formula	symmetry	system	theory	remark	result
HfSiO₄ (hafnium silicate)	I4₁/amd	Ti substituting for Si (Ti_Si)	HSE06	-	Ti–O nearest-neighbour bond length for charge -2 1.91 Å; Ti off-site displacement, q = -2 0.02 Å
B-niobium pentoxide	-	Ti substituting for Nb (Ti_Nb)	r2SCAN	-	Ti–O nearest-neighbour bond length for charge +3 1.82 Å; Ti off-site displacement, q = +3 0.47 Å; Ti–O nearest-neighbour bond length for charge +2 1.85 Å; Ti off-site displacement, q = +2 0.52 Å
m-zirconia	-	interstitial Ti (Tiᵢ)	HSE06	-	Ti–O nearest-neighbour bond length for charge -2 2.04 Å
HfZrO4	P21	Ti on Zr's site, an ordered alloy	r2SCAN	-	Ti–O nearest-neighbour bond length for charge -2 2.12 Å; Ti off-site displacement, q = -2 0.07 Å
rutile tin dioxide	P4₂/mnm	interstitial Ti (Tiᵢ)	DD-RSH-CAM	this charge state isn't settled	Ti–O nearest-neighbour bond length for charge +4 1.86 Å; Ti–O nearest-neighbour bond length for charge +3 1.89 Å